the gas-phase reaction ReO3(OEt) → ReO3 + OEt was studied in ωB97M(2)//PBE0-D3(BJ) (remark: not checked against measurements), where its enthalpy of bond dissociation at 298 K equals 409.2 kJ/mol.
the gas-phase reaction PbEt3 → PbEt2 + Et was studied in ωB97M(2)//PBE0-D3(BJ), where its enthalpy of bond dissociation at 298 K equals 92.4 kJ/mol.
the gas-phase reaction Ga(triaz) → Ga + triaz (triaz: 1,3-diisopropyltriazenido) was studied in PBE0-D3(BJ) (remark: not checked against measurements), where its enthalpy of bond dissociation at 298 K equals 318.4 kJ/mol and its ΔS_rxn at 298 K and 1 bar equals 132 J/(mol K).
the gas-phase reaction SiPhF3 → SiF3 + Ph was studied in r²SCAN-D4//PBE0-D3(BJ) (remark: not checked against measurements), where its enthalpy of bond dissociation at 298 K equals 424.5 kJ/mol.
the gas-phase reaction GaBr3(NMe3) → GaBr3 + NMe3 was studied in r²SCAN-D4//PBE0-D3(BJ) (remark: this method missed its lab check), where its enthalpy of bond dissociation at 298 K equals 147.1 kJ/mol.
Within PBE0-D3(BJ), the gas-phase reaction AsMe2(SH) → AsMe2 + SH (remark: not checked against measurements) is found to have an enthalpy of bond dissociation at 298 K of 271.9 kJ/mol and a ΔS_rxn at 298 K and 1 bar of 149 J/(mol K).
Within CCSD(T)//PBE0-D3(BJ), the gas-phase reaction Rh(Me-amd)(CO)2 → Rh(Me-amd)(CO) + CO (Me-amd: N,N'-dimethylacetamidinato) (remark: not checked against measurements) is found to have an enthalpy of bond dissociation at 298 K of 214.1 kJ/mol.
Within CCSD(T)//PBE0-D3(BJ), the gas-phase reaction WF6(OMe2) → WF6 + Me2O (remark: a ligand is only loosely held) is found to have an enthalpy of bond dissociation at 298 K of 10.2 kJ/mol.